- HfZrS₂Se₂ (P2/m, No. 10), 2D slab, number of layers: 1: GLLB-SC harmonic mean of the directional hole effective masses 0.226 m₀
- K4Na4SiGe3As8 (C2): TPSS harmonic mean of the directional hole effective masses 1.468 m₀
- MgCdZn₂SeS₃ (Cm, No. 8): DFT (PBEsol) harmonic mean of the directional hole effective masses 0.387 m₀, E_mix (ref. MgCdZn₂Se₄ and MgCdZn₂S₄, both Cm) 7.303 meV atom⁻¹
- Th₄O₄SeS₃ (I4mm, No. 107): DFT (PBEsol) harmonic mean of the directional hole effective masses 0.386 m₀, Voigt–Reuss–Hill shear modulus 68.16 GPa, VRH-averaged elastic modulus E 176.3 GPa, maximum zone-centre phonon frequency ω_max of the modelled cell 505.7 1/cm, E_mix (ref. ThOSe and ThOS, both P4/nmm) 8.292 meV atom⁻¹, Voigt-Reuss-Hill Poisson ratio ν_VRH 0.294
- SnGeSSe (Pm, No. 6), 2D slab, 4-layer slab: optB86b-vdW harmonic mean of the directional hole effective masses 0.461 m₀
- BiSbO2Br2 (Imma): PBE+D3(BJ) harmonic mean of the directional hole effective masses 1.267 m₀, Voigt–Reuss–Hill shear modulus 24.23 GPa, VRH-averaged elastic modulus E 60.57 GPa, maximum zone-centre phonon frequency ω_max of the modelled cell 489.5 1/cm, E_mix (ref. BiOBr and SbOBr, both P4/nmm) -14.30 meV atom⁻¹, Voigt-Reuss-Hill Poisson ratio ν_VRH 0.250
- LaLuY2O6 (Cm): DFT (PBEsol) (remark: doubtful) harmonic mean of the directional hole effective masses 1.083 m₀
- Mg₃ZnSn₂Si₂N₈ (C2, No. 5): DFT (PBE) (remark: doubtful) harmonic mean of the directional hole effective masses 0.979 m₀
- MgZn₃Cl₈ (P1, No. 1): DFT-LDA harmonic mean of the directional hole effective masses 1.077 m₀
- CdZnCl₄ (C2/m, No. 12): PBE+D3(BJ) (remark: doubtful) harmonic mean of the directional hole effective masses 1.401 m₀
- BaSrCu4O4 (I-4m2): DFT (PBEsol) (remark: doubtful) harmonic mean of the directional hole effective masses 1.160 m₀
- MgZnCd3O5 (Cm): DFT (PBEsol) (remark: doubtful: the gap is so narrow that the bands may be inverted) harmonic mean of the directional hole effective masses 0.197 m₀
- BAs (P3m1, No. 156), 2D slab, 3-layer slab: rev-vdW-DF2 (remark: doubtful) harmonic mean of the directional hole effective masses 0.146 m₀
- NaLiCu₂Hf₄Se₁₀ (Amm2, No. 38): revPBE (remark: doubtful) harmonic mean of the directional hole effective masses 0.395 m₀
- Zn3CdS3Se (Amm2): DFT (PBE) harmonic mean of the directional hole effective masses 0.336 m₀, Voigt–Reuss–Hill shear modulus 25.83 GPa, VRH-averaged elastic modulus E 67.80 GPa, maximum zone-centre phonon frequency ω_max of the modelled cell 295.6 1/cm, E_mix (ref. Zn₄S₃Se and Cd₄S₃Se, both Amm2) 32.55 meV atom⁻¹, Voigt-Reuss-Hill Poisson ratio ν_VRH 0.313
- Cd₆S₅Se (P1, No. 1): r2SCAN meta-GGA harmonic mean of the directional hole effective masses 0.409 m₀
- KNaTaNbO6 (R3m): mBJ (remark: doubtful) harmonic mean of the directional hole effective masses 2.286 m₀
- TiRuO₃ (R3c, No. 161): rev-vdW-DF2+U harmonic mean of the directional hole effective masses 1.186 m₀
- CaMgTe₄ (P2₁/c, No. 14): DFT (PBE) harmonic mean of the directional hole effective masses 0.528 m₀
- Zn₂Cd₂S₂SeTe (Pm, No. 6): r2SCAN meta-GGA harmonic mean of the directional hole effective masses 0.315 m₀, E_mix (ref. Cd₄S₂SeTe and Zn₄S₂SeTe, both Pm) 16.16 meV atom⁻¹
- Sn₂SiGeS₄Se₄ (C2, No. 5): PBEsol+D3(BJ) harmonic mean of the directional hole effective masses 0.665 m₀
- In₂Ga₄Al₆As₃P₉ (P1, No. 1): DFT (PBE) harmonic mean of the directional hole effective masses 0.246 m₀
- GeSiO₄ (C2, No. 5): PBE+D3(BJ) (remark: doubtful) harmonic mean of the directional hole effective masses 5.946 m₀
- Ge₂BiSb₃Te₈ (Pm, No. 6), 2D slab, number of layers: 1: DFT-LDA (remark: doubtful: the gap is so narrow that the bands may be inverted) harmonic mean of the directional hole effective masses 0.342 m₀
- NaInTe₂ (I4/mcm, No. 140): PBEsol+D3(BJ) harmonic mean of the directional hole effective masses 0.485 m₀
- KSn4P3O12 (R3c): r2SCAN meta-GGA harmonic mean of the directional hole effective masses 2.209 m₀
- SiC (Imm2, No. 44): DFT (PBE) (remark: doubtful: the gap is so narrow that the bands may be inverted) harmonic mean of the directional hole effective masses 0.474 m₀ [experimental value: SiC (4H, P63mc): hole mass 1 m_e (density-of-states)]
- In₂GaSc₂AlN₆ (Cm, No. 8): DFT (PBE) (remark: doubtful) harmonic mean of the directional hole effective masses 1.742 m₀
- Mg3ICl5 (P31m): rev-vdW-DF2 (remark: doubtful) harmonic mean of the directional hole effective masses 2.146 m₀
- cubic perovskite SrTiO₃: DFT (PBE) (remark: doubtful) harmonic mean of the directional hole effective masses 1.179 m₀
- Al3NP2 (Pm): r2SCAN meta-GGA (remark: doubtful) harmonic mean of the directional hole effective masses 0.417 m₀
- Zn₃CdS₂SeTe (Cm, No. 8): r2SCAN meta-GGA harmonic mean of the directional hole effective masses 0.333 m₀, E_mix (ref. Cd₄S₂SeTe and Zn₄S₂SeTe, both Pm) 17.60 meV atom⁻¹